Calculated properties

Within PBE0-D3(BJ)//ωB97X-D3(BJ), the reactant complex of the gas-phase protolysis Ta(CH3O)4(NH2) + NH3 → Ta(CH3O)3(NH2)2 + CH3OH (singlet) (remark: not checked against measurements) is found to have a 298 K enthalpy referenced to the isolated reactants of -48.8 kJ mol⁻¹.
One impact of a neutral 15 eV Ar atom on initially clean buckled-dimer Si(100)-p(2×2) with 10.2 Cl atoms added per nm² (θi = 0°, b = 1.55 Å from Cl at −0.7 Å and 1.81 Å from Cl at −1.9 Å relative to the top, T_slab = 0 K) was studied in r²SCAN molecular dynamics (remark: one trajectory, not a mean), where its max. Ar depth relative to the highest host atom (positive below, negative above) equals 2.97 Å, its distance of closest approach between the projectile and any Cl atom equals 2.07 Å and its distance of closest approach between the projectile and any Si atom equals 2.64 Å.
An In atom (bonded to 6 O; 3.56 Å from the defect) at an O vacancy (charge +2; the missing O was bonded to 3 In and 2 Zn; nearest metals In at 2.3 Å, Zn at 2.5 Å, In at 2.5 Å, Zn at 2.5 Å and In at 2.6 Å) in non-crystalline In–Ga–Zn oxide with [In]:[Ga]:[Zn] = 4:1:1 was studied in r2SCAN meta-GGA (remark: such values missed their lab check, which had only other elements; a learned potential made the glass; includes a lasting rearrangement of the glass), where its ¹¹⁵In NQCC (C_Q) equals 90 MHz and its ηQ equals 0.52.
The band of the antisymmetric deformation of CH3 bonded to Si (6 modes per cell) at the reacting site before the step O-SiMe3* + Si2Cl6 → O-Si(SiCl3)Cl2* + SiMe3Cl (earlier: SiMe3(NMe2) binds at O-H and loses NMe2 as HNMe2; SiCl3 = trichlorosilyl) on low-cristobalite SiO2(101) (single-silanol coverage: 4.9 nm⁻²) (1.6 nm² surface cell) was studied in rev-vdW-DF2 (remark: not checked against measurements), where its infrared intensity I⊥ (per cell, field perpendicular to the surface plane) equals 9.2 km/mol.
Within r²SCAN + T-matrix and Boltzmann transport, Fe on Al's site in alpha-Al2O3 (R-3c) (charge +1, 2 unpaired electrons, no free-carrier scattering, 1e20 defects/cm³) (remark: this method missed its lab check on dopants that give free carriers; leaves out scattering by the defect's spin or reorientation; the change in the bonds probably reaches beyond the atoms calculated) is found to have a mean inverse phonon lifetime at 2 THz from the defect mass difference alone of 0.089 ns⁻¹, a mean inverse phonon lifetime at 3 THz from the defect mass difference alone of 0.55 ns⁻¹, a mean inverse phonon lifetime at 4 THz from the defect mass difference alone of 2.4 ns⁻¹, a mean inverse phonon lifetime at 6 THz from the defect mass difference alone of 39 ns⁻¹, a mean inverse phonon lifetime at 8 THz from the defect mass difference alone of 73 ns⁻¹ and a mean inverse phonon lifetime at 12 THz from the defect mass difference alone of 34 ns⁻¹.
the reaction Ni(dmap)2* → Ni(CH3N(CH3)CH2C(CH3)O)(dmap)* + H* on Ni/Si-terminated NiSi(111) (dmap: 1-dimethylamino-2-propoxide) was studied in RPBE//rev-vdW-DF2, where its reaction barrier measured from the adsorbed reactant equals 2.04 eV and its ETS − E(gas-phase reactant) equals -0.68 eV.
Within r²SCAN ΔSCF on r²SCAN+rVV10 geometries, a surface Zn atom (bonded to H and 3 O; 1.4 Å below the adsorbate-free surface's top heavy atom) beside intact adsorbed trisilylamine on hydroxyl-terminated wurtzite ZnO(0001) with bridging OH at a surface density of 5.6 nm⁻² (adsorbed at an areal density of 0.92/nm²) (remark: its lab check passed, but had no case like this; the slab has an unscreened polarization field; at best metastable, as a reacted form is lower; a bond of the surface opens) is found to have a final-state component of the Zn 2p3/2 CLS (referenced to the substrate line) of -0.19 eV.
gaseous VH(OEt)3 (name: triethoxohydridovanadium) was studied in G0W0@ωB97X-D3(BJ)//ωB97X-D3(BJ) (remark: not checked against measurements), where its ionization energy of occupied level 13, counted from the highest, degenerate levels grouped equals 14.8 eV, its ionization energy of occupied level 14, counted from the highest, degenerate levels grouped equals 15.7 eV, its ionization energy of occupied level 15, counted from the highest, degenerate levels grouped equals 16.0 eV, its ionization energy of occupied level 16, counted from the highest, degenerate levels grouped equals 16.2 eV, its ionization energy of occupied level 17, counted from the highest, degenerate levels grouped equals 16.2 eV and its ionization energy of occupied level 18, counted from the highest, degenerate levels grouped equals 20.3 eV.
A Ga atom (bonded to 5 O; 3.23 Å from the defect) at interstitial H (charge -1; as a hydroxyl; nearest metals Ga at 2.4 Å, Ga at 2.5 Å, Ga at 2.9 Å, Ga at 3.0 Å and Ga at 3.2 Å) in amorphous Ga-Zn mixed oxide with a molar Ga-to-Zn ratio of 5:1 was studied in LAK on r²SCAN geometries (remark: such values missed their lab check; a learned potential made the glass; metals trap two of the electrons; includes a lasting rearrangement of the glass), where its C_Q(⁷¹Ga) equals 20.4 MHz.
the gas-phase reaction of CoCl2 with CH3OH giving the oxidative-addition product CoH(CH3O)Cl2 was studied in transition-state theory with Eckart tunneling on ωB97M-V//ωB97X-D3(BJ) (remark: this method missed its lab check on rates; needs a change of spin, so may be far slower; may be far slower at low pressure; a path in another spin may be far faster), where its log10 of the reaction probability per collision (100 °C, doublet path, high-pressure limit) equals -41.7, its log10 of the reaction probability per collision (200 °C, doublet path, high-pressure limit) equals -33.8, its log10 of the reaction probability per collision (300 °C, doublet path, high-pressure limit) equals -28.6 and its log10 of the reaction probability per collision (400 °C, doublet path, high-pressure limit) equals -24.9.
An In atom (with a share of the trapped electrons; neighbours O at 2.11, 2.13, 2.18, 2.42 and 2.43 Å; nearest metal Ga at 2.63 Å; 3.1 Å from the defect) at interstitial H (charge -1; as a hydroxyl; nearest metals Ga at 2.5 Å, Ga at 2.5 Å, Ga at 2.6 Å, Ga at 2.6 Å and Ga at 2.9 Å) in amorphous In-Ga mixed oxide with a molar In-to-Ga ratio of 1:5 was studied in HSE06 on r²SCAN geometries (remark: such values missed their lab check, which had only other elements; a learned potential made the glass; metals trap two of the electrons, and in HSE06 such forms are almost never as stable as charge +1; includes a lasting rearrangement of the glass), where its ¹¹⁵In NQCC (C_Q) equals 380 MHz and its ηQ equals 0.54.
Within r²SCAN on HSE06 geometries, C on N's site next to Li on Al's site in wurtzite AlN (P63mc) (charge -2, spin 1/2, about C3v symmetry, nucleus: N with 3 Al at 1.82 to 1.83 Å and 1 Li at 1.99 Å, 3.33 Å from the atom with the most spin, mean of 3 alike) is found to have a ¹⁴N NQCC of -0.61 MHz and a net spin within the atom's Voronoi cell of 0.019 electrons.
A neutral As atom on Si's site in clean Si(001)-2×1, strained by +1.5% in its plane (2.44 nm² cell) was studied in r²SCAN+rVV10 (remark: a carrier lies partly on the slab's underside; its k-points omit Γ, so the gap may be too wide; the reference's carrier lies at the surface, so it depends on that one's depth), where its calculated gap of the thin slab with its surface states, with As in the sixth atomic layer equals 0.13 eV and its calculated gap of the thin slab with its surface states (with As in the ninth atomic layer) equals 0.12 eV.
single C atom on free-standing 1H-WSe2 (monolayer), two Se vacancies, one per face, at the shortest possible distance (at the TS for diffusion through the layer) was studied in r²SCAN+rVV10 (remark: bonds of the sheet break open), where its distance from the midplane of the sheet equals 0.01 Å, its C Bader charge equals -1.38 e, its magnetic moment of C inside the projector-augmented-wave sphere equals 0.00 μB, its nearest-neighbour C(guest)–W(sheet) separation equals 1.95 Å, its largest sheet-atom displacement equals 0.34 Å and its sheet deformation energy equals 1.67 eV.
An ordered monolayer of the phosphonic acid C10H6F17O3P (R-PO(OH)2 → RPO3H* + ½ H2, R = 1H,1H,2H,2H-perfluorodecyl) on (111) face of bare rhodium (molecules packed at 2.3 per nm², 1 to a cell) was studied in rev-vdW-DF2, where its count of tail torsion angles in the gauche state equals 0 per cell, its mean molecule–substrate bond count equals 2 per molecule and its average length of the bonds between the molecule's oxygen and surface rhodium equals 2.10 Å.
HfO2:Ho (6.25 cat%) in the monoclinic P21/c phase with compensating V_O on 1.56% of sites (no applied stress, one SQS realization with cell contents Hf30Ho2O63) was studied in DFT (PBEsol) (remark: not checked against measurements), where its ΔE relative to the polar Pca2_1 phase equals -50.9 meV per formula unit.
Within HSE06 hybrid DFT, Zr_Al in tetragonal ordered Ga0.5Al0.5Sb (P-4m2, No. 115) (alloy with ordered site occupancies) is found to have a dNN(Zr–Sb) at q = +1 of 2.79 Å and an off-center displacement of Zr (charge state +1) of 0.05 Å.
The (V_O + Mg_Hf) complex in ordered Hf0.5Zr0.5O2 (Pc, No. 7) (on the O sublattice with 2 Hf and 1 Zr neighbours, average bond length 2.11 Å, total magnetization 1 μB for q = -1 and 0 μB for q = -2, in a metastable structure at q = -2) was studied in HSE06 hybrid DFT (remark: such values missed their lab check), where its Franck–Condon shift dFC in charge state -1, from the geometry of charge state -2 equals 0.97 eV, its SHR in charge state -1, from the geometry of charge state -2 equals 26, its 1D effective phonon energy ħΩ, charge -1, -1/-2 CCD equals 30 meV, its Franck–Condon shift dFC in charge state -2, from the geometry of charge state -1 equals 0.84 eV, its SHR in charge state -2, from the geometry of charge state -1 equals 23 and its 1D effective phonon energy ħΩ, charge -2, -1/-2 CCD equals 28 meV.
The reaction O-H* + MgCp2 → O-Mg(C5H5)* + CpH (first ligand exchange) on hydroxylated bixbyite In2O3(111) (3.4 bridging OH nm⁻²) (1.78 nm² supercell) was studied in RPBE//r²SCAN+rVV10 (remark: not checked against measurements), where its adsorption energy before reaction (negative if bound) equals 0.44 eV, its E(separated products) − E(separated reactants) equals -0.69 eV, its reaction energy excluding product desorption (separated reactants to adsorbed products) equals -0.49 eV and its desorption energy E_des (gaseous product) equals -0.20 eV.
Within r²SCAN+rVV10, a Cl atom (in Cl5W; bonded to W, and to Hf of the surface) of reacted WCl6 (split into Cl5W (on Hf and O) and Cl (on Hf)) on amorphous HfO2 bearing 6.7 OH groups per square nanometer (adsorbed at an areal density of 0.84/nm²) (remark: one small patch, and a learned potential made the glass; other products may be lower) is found to have a length of the Cl–W bond of 2.49 Å, a r(Cl_ads–Hf_surf) of 2.69 Å and a height relative to the topmost heavy atom of the surface before adsorption of -0.7 Å.
Within r²SCAN ΔSCF on r²SCAN+rVV10 geometries, a Ni atom (in C3NiO3; bonded to 3 C, and to 3 Al of the surface) of the adsorbed product of the step Ni(CO)4 → Ni(CO)3* + CO* on bare Al(111) (coverage 0.91 per nm²) (remark: not checked against measurements; the product may have lower forms; less sure for a transition metal in a compound) is found to have a Ni 2p3/2 BE shift from Ni with 4 bonded C neighbors in Ni(CO)4 vapor (WF of the adsorbate-free surface added) of -2.79 eV, an initial-state Ni 2p3/2 binding energy shift (vs. Ni bound to 4 C in gaseous Ni(CO)4, work function of the adsorbate-free surface added) of -0.24 eV and a final-state (FS) term of the Ni 2p3/2 CLS (ref. Ni bound to 4 C in Ni(CO)4 gas, adsorbate-free surface WF added) of -2.55 eV.
Within harmonic transition-state theory on RPBE//rev-vdW-DF2, the surface reaction Ir(CH2CHCH2)(CO)3_ads → Ir(CH2CHCH)(CO)3_ads + H_ads on Ir(211) with 5.5 × 10¹⁴ cm⁻² of preadsorbed H (supercell area of 1.82 nm²) (remark: may be too fast, as any rise to the separated fragments isn't counted) is found to have a log10 γ (reaction probability per gas-phase collision with the surface, no blocking by the layer, 300 °C) of -2.6.
Within r2SCAN meta-GGA, an O atom (bonded to 2 In and 2 Zn; 3.17 Å from the defect) at an O vacancy with one H 2.6 Å away (charge -1; as H on metal; the missing O was bonded to 2 In and 1 Zn; the metals nearest to the vacant site are Zn at 1.7 Å, In at 1.7 Å, In at 1.9 Å, In at 3.2 Å and Zn at 3.7 Å) in amorphous In-Zn oxide (In:Zn = 1:2) (remark: not checked against measurements; a learned potential made the glass; metals trap two of the electrons, and in HSE06 such forms are almost never as stable as charge +1; without the cell's charged background, about 0.2 eV higher per unit of positive charge; with the core hole its sign may differ) is found to have an O 1s binding energy shift in the initial-state approximation, relative to the O mean in the pristine film of 0.41 eV and an initial-state O 1s core-level shift (CLS) from the same atom's binding energy in the pristine structure of 0.13 eV.
CoCp(CO)2 adsorbed on bare GaAs(110) (coverage 0.74 per nm², intact) was studied in r²SCAN+rVV10, where its surface deformation energy equals 0.36 eV, its adsorbate distortion energy equals 0.17 eV, its interaction energy (E_int) of the distorted fragments, adsorbate and surface equals -1.30 eV and its non-local dispersion part of the adsorption energy equals -0.47 eV.